First-principles data

crystal  space group  system  functional  remark  result
alpha-IrNa$_{2}$O$_{3}$  -  under uniaxial strain of +2.25% in the [100] direction, other dimensions fixed  DFT (PBE)  -  mean distance to the nearest neighbour 2.150 Å; shortest distance from Ir to its first shell of neighbours 2.062 Å; longest distance from Ir to its first shell of neighbours 2.077 Å
SnZrSe$_{4}$  -  nanosheet, +6% in-plane biaxial strain  DFT (PBE)  -  mean distance to the nearest neighbour 2.751 Å; height between the outermost atoms 2.975 Å; shortest distance from Se to its first shell of neighbours 2.733 Å; longest distance from Se to its first shell of neighbours 2.879 Å
AgZrGe  I4/mmm  under uniaxial strain of +1% in the [110] direction, other dimensions fixed  DFT (PBEsol)  -  mean distance to the nearest neighbour 2.724 Å; shortest distance from Ge to its first shell of neighbours 2.715 Å; longest distance from Ge to its first shell of neighbours 2.811 Å
In$_{2}$Al$_{3}$YN$_{6}$  P3m1  keeping the YAl$_{3}$Ga$_{2}$N$_{6}$ lattice  DFT (PBEsol)  -  mean distance to the nearest neighbour 2.094 Å; mean distance from the In site to its 6 nearest neighbours 2.209 Å
Si$_{2}$GeO$_{6}$  C222  under uniaxial strain of +2% in the [100] direction, other dimensions fixed  DFT (PBEsol)  -  mean distance to the nearest neighbour 1.638 Å; shortest distance from Si to its first shell of neighbours 1.626 Å; longest distance from Si to its first shell of neighbours 1.626 Å
ZnS  P63mc  +3% biaxial strain in the (0001) plane, other dimensions held  DFT (PBEsol)  -  mean distance to the nearest neighbour 2.349 Å; shortest distance from S to its first shell of neighbours 2.347 Å; longest distance from S to its first shell of neighbours 2.374 Å
ZrNBr  -  nanosheet  DFT (PBEsol)  -  mean distance to the nearest neighbour 2.376 Å; height between the outermost atoms 6.505 Å; lattice constant a 3.616 Å; mean distance from the Br site to its 6 nearest neighbours 3.020 Å
IrPdSi$_{2}$  Pmm2  keeping the PdNiSi$_{2}$ lattice  DFT (PBEsol)  -  mean distance to the nearest neighbour 2.356 Å; mean distance from the Ir site to its 10 nearest neighbours 2.603 Å
GeSn$_{2}$S$_{3}$Se$_{3}$  Cm  keeping the ZrSn$_{2}$S$_{3}$Se$_{3}$ lattice  r²SCAN+rVV10  -  mean distance to the nearest neighbour 2.575 Å; mean distance from the Ge site to its 6 nearest neighbours 2.548 Å
Co$_{2}$Rh  P$\bar{3}$m1  +2% biaxial strain in (0001), no Poisson relaxation  DFT (PBEsol)  -  mean distance to the nearest neighbour 2.483 Å; shortest distance from Co to its first shell of neighbours 2.437 Å; longest distance from Co to its first shell of neighbours 2.621 Å
Au  -  -  DFT (PBE)  doubtful  mean distance to the nearest neighbour 2.950 Å; mean distance from the Au site to its 12 nearest neighbours 2.950 Å
CoNiSi2  Pmn21  -1.5% biaxial strain in the (100) plane, other dimensions held  DFT (PBE)  -  mean distance to the nearest neighbour 2.258 Å; shortest distance from Co to its first shell of neighbours 2.271 Å; longest distance from Co to its first shell of neighbours 2.708 Å